Calculated properties

AsB5P2Sb2(100) surface (C2), 3.8 Å slab / SCAN (remark: doubtful: it includes the strain energy of another functional's geometry) / surface energy 1.64 J/m2
Ag2AuLa6(10-11) surface (P-3m1), 8.5 Å slab / PET-OMAD-S (machine-learned potential) / surface energy 0.73 J/m2
Ta2VO6 (P-31m), (11-20) surface, 10.3 Å film / PBEsol / surface energy 1.34 J/m2
AgSbTe2(110) surface (Fd-3m), 15.0 Å slab / r2SCAN+rVV10 (remark: doubtful: it includes the strain energy of another functional's geometry) / surface energy 0.43 J/m2